First-principles data

MACE-MPA-0 (machine-learned potential) run on scandium tantalate (ScTaO₄) in I4₁/a finished: enthalpy of formation = -3.29 eV/atom
PET-OMAD-S (machine-learned potential) run on Al₄V₃ in Immm finished: enthalpy of formation = -0.09 eV/atom
r2SCAN+rVV10 run on PdLa₂Te in R3̄m finished: enthalpy of formation = -1.25 eV/atom
rev-vdW-DF2 run on AuS₂I in C222₁ finished: enthalpy of formation = -0.17 eV/atom
r2SCAN+D3(BJ)+SOC run on ZnMg₇ in Fm3̄m finished: enthalpy of formation = 0.03 eV/atom
MACE-MPA-0 (machine-learned potential) run on Al₅Ti in C2/m finished: enthalpy of formation = -0.18 eV/atom
SevenNet-0 (machine-learned potential) run on In₄NPAs₂ in P3m1 finished: enthalpy of formation = 0.01 eV/atom
PET-OMat-S (machine-learned potential) run on CuTi₃ in Immm finished: enthalpy of formation = 0.00 eV/atom
PET-OMAD-S+D3(BJ) (machine-learned potential) run on Ca₅Se₄Te in I4/m finished: enthalpy of formation = -2.01 eV/atom
RPA@r2SCAN run on Li3YP2 in P-3m1 finished: enthalpy of formation = -1.16 eV/atom
PET-OMAD-S (machine-learned potential) run on SnAg₅ in C2 finished: enthalpy of formation = -0.03 eV/atom
r2SCAN meta-GGA run on La2CuO4 in Cmce finished: enthalpy of formation = -2.84 eV/atom